First-principles data

We ran revTPSS on a neutral Al-on-P antisite (site 1 of 3) in Ga₆Al₂P₃As₅ in Pm, monoclinic (32-atom host supercell, chemical potentials taken from the elemental phases) (remark: doubtful: it includes the strain energy of another functional's geometry) and found that its E_form is 2.7 eV.
We ran r2SCAN+D3(BJ) on a substitutional S impurity at the N site (next to 3 Ta and 3 Ti) in Ti₃TaAl₂N₂ in P3m1, trigonal (1 of 8 replaced) and found that its substitutional energy is 3.1 eV.
When a neutral F vacancy in Sr3SeF3 in R-3 (28-atom cell, from the pure elements) is calculated with DFT-PBEsol, the E_form is 6.2 eV.
When IrPTe in P2₁/c, monoclinic is calculated with TPSS (remark: doubtful: it includes the strain energy of another functional's geometry), the formation energy is -0.4 eV per atom.
We ran DFT-HSE06 on a substitutional Pb impurity at the Al site (site 3 of 4) in Al₄Hf₂ZrC₆ in R3m, rhombohedral (1 of 16 replaced) and found that its substitutional energy is 3.6 eV.
We ran CHGNet 0.3.0+D3(BJ) (machine-learned potential) on a (110)-oriented surface of β-Er₂Si₂O₇ (5.3 Å thick) and found that its E_surf is 1.2 J m⁻².
When a (100)-oriented surface of Hf₄TiN₅ in I4/m, tetragonal (7.0 Å thick) is calculated with DFT-PBEsol, the theoretical E_g is 0.0 eV.
When a (001)-oriented surface of Ti₄In₂C in I4₁/amd, tetragonal (12.7 Å thick) is calculated with HSE12s, the theoretical E_g is 0.0 eV.
We ran DFT-HSE06 on a (11-20)-oriented surface of AgCu₃Al₂ in P3m1, trigonal (5.5 Å thick) (remark: doubtful: the cells may differ in a second way, such as a distortion that only some of them made, so their differences needn't come from the stated change) and found that its average DOS within approximately ±0.2 eV of the Fermi level is 0.273 states/eV per atom.
When a neutral Se-site vacancy (3-fold site) in Sb₁₀Se₃ in R-3m, rhombohedral (Sb-rich limit, 52-atom supercell) is calculated with vdW-DF-cx (remark: doubtful: it includes the strain energy of another functional's geometry), the E_form is 1.6 eV.
When Ga substituting for Al (12-fold site) in CaRhAl5 in P4/mmm (1 in 20) is calculated with DFT-PBEsol (remark: doubtful), the average DOS within approximately ±0.4 eV of the Fermi level is 0.349 states/eV per atom.
When a neutral Sc-on-Al antisite in MgScAlO₄ in Imma, orthorhombic (28-atom host supercell, chemical potentials taken from the elemental phases) is calculated with TM (remark: doubtful: it includes the strain energy of another functional's geometry), the E_form is -0.8 eV.
When Ba2HgPSb in P21/m is calculated with HISS+SOC, the theoretical minimum direct energy gap is 1.030 eV.
We ran HISS+SOC on Rb2AgNbS4 in Fddd and found that its theoretical E_g is 3.6 eV.
When a (100)-oriented surface of ScGeO in P4/nmm, tetragonal (5.5 Å thick) is calculated with DFT-r2SCAN, the mean distance to the closest neighbouring atom is 2.190 angstrom, the z_max − z_min of the slab's atomic positions is 3.749 angstrom and the closest atom–atom distance is 2.001 angstrom.
We ran DFT-r2SCAN on Ti₃Si₅Ge in C2, monoclinic and found that its average DOS within approximately ±0.4 eV of the Fermi level is 0.389 states/eV per atom and its excess enthalpy over a mechanical mixture of P6222 TiSi₂ and P6222 TiGe₂ is 12.41 meV/atom.
We ran MACE-MPA-0 (machine-learned potential) on Mg substituting for Mo (site 1 of 2) in MoN in P31c (1 in 24) and found that its substitutional energy is -0.4 eV.
We ran rVV10 on a neutral I-site vacancy (site 2 of 2) in NbCl₂I₂ in Immm, orthorhombic (40-atom host supercell, chemical potentials taken from the elemental phases) and found that its E_form is 2.3 eV.
When a substitutional Pb impurity at the In site in La₇In in Fm-3m, cubic (1 of 4 replaced) is calculated with optB88-vdW (remark: doubtful: it includes the strain energy of another functional's geometry), the substitutional energy is -0.2 eV.
We ran DFT-PBEsol on a neutral Zr-on-Ni antisite (4-fold site) in Zr₄Ni₇Ge₆ in Im-3m, cubic (supercell size: 34 atoms) and found that its average DOS within approximately ±0.4 eV of the Fermi level is 0.732 states/eV per atom.
We ran DFT-r2SCAN on a neutral Ru-site vacancy in RuRh₃ in I4/mmm, tetragonal (Rh-rich limit, 32-atom supercell) and found that its E_form is 1.7 eV.
We ran DFT-PBEsol on V₂FeCoPtNi₃ in Imm2, orthorhombic and found that its volumetric mass density is 10.48 g/cm3, its mean distance to the closest neighbouring atom is 2.498 angstrom, its mean Fe–neighbor distance (12 nearest neighbors) is 2.526 angstrom and its mean Co–neighbor distance (12 nearest neighbors) is 2.526 angstrom.
We ran HISS on a substitutional Hg impurity at the Ga site in MnGaGe in P4/nmm, tetragonal (1 of 8 replaced) and found that its average DOS within approximately ±0.4 eV of the Fermi level is 0.242 states/eV per atom, its spin polarization around the Fermi energy is 9.51 %, its cell spin magnetic moment is 32.76 μB and its largest local magnetic moment (spin contribution) is 4.348 μB.
When a neutral Cu-site vacancy in TiCu₂Ge in P4/mmm, tetragonal (32-atom host supercell, chemical potentials taken from the elemental phases) is calculated with SevenNet-l3i5 (machine-learned potential), the E_form is 0.5 eV.
We ran DFT-HSE06 on the (100) surface of SrB2C2 in I4/mcm (10.8 Å film) and found that its mean distance to the closest neighbouring atom is 1.739 angstrom, its z_max − z_min of the slab's atomic positions is 9.724 angstrom and its closest atom–atom distance is 1.415 angstrom.
We ran HISS on a (001)-oriented surface of NaAg₂Cl₃ in I4/mmm, tetragonal (16.4 Å thick) and found that its theoretical minimum direct energy gap is 4.926 eV.
We ran DFT-r2SCAN on a substitutional S impurity at the Cl site in K₄MnCl₆ in Im-3m, cubic (1 of 18 replaced) and found that its cell length a is 8.881 angstrom, its mean distance between the dopant and the closest atom is 2.228 angstrom and its relative change in volume per atom is 0.007 %.
When BiSbGe₂O₇ in C2, monoclinic is calculated with SG4 (remark: doubtful: the cell and its end members may not have kept one structure), the excess enthalpy over a mechanical mixture of C2/m Bi₂Ge₂O₇ and C2/m Sb₂Ge₂O₇ is -2.434 meV/atom.
When Cu2Sb-type MnAlGe in P4/nmm is calculated with PET-OMat-S (machine-learned potential), the elastic tensor component C44 is 59.88 GPa, the isotropic Poisson ratio (VRH) is 0.283, the longitudinal wave speed c_L in a polycrystal is 5.909 km s⁻¹, the transverse acoustic velocity v_T in polycrystalline form is 3.252 km s⁻¹ and the Debye temperature Θ_D from the average sound velocity is 438.9 K.
When Ag substituting for Pd (10-fold site) in Pd2GeSi in P4mm (1 in 16) is calculated with DFT-r2SCAN, the average DOS within approximately ±0.4 eV of the Fermi level is 0.300 states/eV per atom.
When the (100) surface of Pd3Bi in Pmma (11.7 Å film) is calculated with DFT-r2SCAN, the E_surf is 1.0 J m⁻².
We ran DFT-HSE06 on a (11-20)-oriented surface of CuGaSn in R-3m, rhombohedral (10.7 Å thick) and found that its WF is 4.4 eV.